Calculated properties

compound & system & functional & remark & average bond length for the stretching mode [Å] & Cartesian spring constant between the bonded atoms along the internuclear axis [eV/Å²] \\
\hline
α-cristobalite SiO$_2$(101) surface with 4.9 single silanol groups per nm² & band of the symmetric C-H stretch of CH3 bonded to N (2 modes per cell) at the reacting site after the step O-HfCl3* + Me2NNH2 → O-HfCl2(NHNMe2)* + HCl (earlier: HfCl4 binds at O-H and loses Cl as HCl), 1.6 nm² cell & r2SCAN+rVV10 & the product may have lower forms & 1.096 & 28.9 \\